1. reconstructed m-HfO$_2$(001) (initially bare) with 2.8 per nm² of O→2 F substitutions, recoil ejection of HfF3 from the surface, outward-normal kick to the whole HfF$_3$ group incl. shared ligands, 4 Hf-O and 3 F-Hf bonds to the surface, Hf 1.60 Å below the highest atom, 1.06 nm² cell, 0 K, one trajectory, 30.52 eV recoil: r2SCAN molecular dynamics maximum attractive force on the departing HfF$_3$ 8.95 eV/Å, outward z-displacement of HfF$_3$ at the point of maximum force 0.68 Å, angle of departure from the surface normal as the recoiling HfF$_3$ comes clear 16 °, in-plane centre-of-mass kinetic energy of the HfF$_3$ group as it comes free 0.21 eV, KE_rot + KE_vib of HfF$_3$ as it clears the surface 0.46 eV, instantaneous kinetic energy of the substrate atoms as the HfF$_3$ breaks clear 6.26 eV